formula & system & functional & remark & core-level Pt 4f7/2 binding-energy shift (relative to Pt bonded to 8 C in gaseous Pt(MeCp)Me3) [eV] \\
\hline
β-Si$_{3}$N$_{4}$ (0001) surface without adsorbates & Pt atom (bonded to 5 C, and to N of the surface) of intact adsorbed Pt(MeCp)Me3, surface coverage 0.67 nm⁻² & HSE06 ΔSCF on r²SCAN+rVV10 geometries & not checked against measurements; the surface is metastable, as it has a lower form; partly dissociated, with a bond stretched by over 18%; at best metastable, as a reacted form is lower; less sure for a transition metal in a compound & 0.68 \\
a-InGaZnO$_{4}$ functionalized with OH at 6.9 groups/nm² & Pt atom (bonded to 4 C, and to 2 O of the surface) of intact adsorbed Pt(MeCp)Me3, surface coverage 0.86 nm⁻² & PBEsol ΔSCF on r²SCAN+rVV10 geometries & not checked against measurements; one small patch, and a learned potential made the glass; the surface is metastable, as it has a lower form; partly dissociated, with a bond stretched by over 18%; a bond of the surface opens; less sure for a transition metal in a compound & -0.82 \\